{"compound": "SnSi2", "space_group": "Cm", "method": "PBEsol", "bulk modulus B [GPa]": 70}
{"compound": "TaW2MoSe8", "space_group": "Pmm2", "method": "GFN1-xTB (tight binding)", "bulk modulus B [GPa]": 54}